Simulation summary

1T-HfS<sub>2</sub> (orbitals: Hf S) was studied in r²SCAN+D3, where its Hf d-projected weight of the lowest unoccupied states in a free-standing layer equals 73 %, its relative S-s weight at the conduction band edge of the isolated layer equals 3 % and its S p contribution to the monolayer conduction band minimum equals 19 %.